1. Cs4SrPu3O12 (space group Im-3m, no. 229): r2SCAN meta-GGA theoretical least direct gap 0.54 eV, theoretical band gap with spin-orbit coupling 0.12 eV
2. RaPd2S4 (space group P2_1/m, no. 11): HSE06 hybrid DFT theoretical least direct gap 2.07 eV, theoretical band gap with spin-orbit coupling 1.83 eV, theoretical least direct gap with spin-orbit coupling 2.05 eV
3. AlAs3S5Cl4 (space group P21/m): r2SCAN+rVV10 theoretical least direct gap 2.45 eV
4. RbNdTeSe (space group R3m, no. 160): HSE06 hybrid DFT (remark: 4f levels left out) theoretical least direct gap 2.78 eV, theoretical band gap with spin-orbit coupling 1.80 eV, theoretical least direct gap with spin-orbit coupling 2.64 eV
5. KGaPu2Cl8 (space group P2/m): HSE06 hybrid DFT theoretical least direct gap 2.88 eV
6. MgCo4O8 (space group C2): HSE06 hybrid DFT theoretical least direct gap 2.61 eV
7. Li2Pb3NpSe6 (space group C2/m, no. 12): HSE06 hybrid DFT theoretical least direct gap 1.61 eV
8. cobalt triphosphide skutterudite: HSE06 hybrid DFT theoretical least direct gap 0.57 eV, theoretical band gap with spin-orbit coupling 0.16 eV, theoretical least direct gap with spin-orbit coupling 0.58 eV [measured: band gap 0.43 eV (skutterudite, 298 K)]
9. Tl6WO12 (space group R-3): r2SCAN meta-GGA theoretical least direct gap 0.57 eV, theoretical band gap with spin-orbit coupling 0.54 eV
10. ZnGaON (space group P3m1, no. 156): HSE06 hybrid DFT theoretical least direct gap 0.96 eV, theoretical band gap with spin-orbit coupling 0.95 eV, theoretical least direct gap with spin-orbit coupling 0.95 eV
11. Ba2Mn2PO3F7 (space group P2_1/c, no. 14): HSE06 hybrid DFT theoretical least direct gap 5.34 eV
12. EuSn3I8 (space group R-3m, no. 166): HSE06 hybrid DFT theoretical least direct gap 2.15 eV
13. Rb6OTe2 (space group P-3m1, no. 164): HSE06 hybrid DFT theoretical least direct gap 2.53 eV, theoretical band gap with spin-orbit coupling 2.36 eV, theoretical least direct gap with spin-orbit coupling 2.36 eV
14. KTmSnCl6 (space group P312): r2SCAN+rVV10 (remark: 4f levels left out) theoretical least direct gap 4.18 eV, theoretical band gap with spin-orbit coupling 4.01 eV, theoretical least direct gap with spin-orbit coupling 4.01 eV
15. Rb2YAcSe4 (space group P2/m): HSE06 hybrid DFT theoretical least direct gap 2.97 eV, theoretical band gap with spin-orbit coupling 2.79 eV, theoretical least direct gap with spin-orbit coupling 2.81 eV
16. C28H22Cd3O20P4 (space group P-1, no. 2): HSE06 hybrid DFT theoretical least direct gap 4.49 eV, theoretical band gap with spin-orbit coupling 4.49 eV
17. NaCr3Se3 (space group P6_3/m, no. 176): r2SCAN meta-GGA theoretical least direct gap 0.81 eV
18. Ba2ScPuO6 (space group P-1, no. 2): HSE06 hybrid DFT theoretical least direct gap 2.95 eV
19. Rb3Sr2PaO6 (space group C2/m): HSE06 hybrid DFT theoretical least direct gap 5.08 eV, theoretical band gap with spin-orbit coupling 4.72 eV, theoretical least direct gap with spin-orbit coupling 4.86 eV
20. CsLiEu2O4 (space group Cmcm, no. 63): HSE06 hybrid DFT theoretical least direct gap 2.94 eV
21. dipotassium pentaselenide (K2Se5) (space group C2/m, no. 12): r2SCAN+rVV10 theoretical least direct gap 1.31 eV
22. KCoRhF6 (space group P312, no. 149): HSE06 hybrid DFT theoretical least direct gap 4.25 eV
23. Ba2Cu2CoO2S2 (space group I4/mmm, no. 139): HSE06 hybrid DFT theoretical least direct gap 2.36 eV
24. C15H10O2 (space group P-1): HSE06 hybrid DFT theoretical least direct gap 2.77 eV, theoretical band gap with spin-orbit coupling 2.74 eV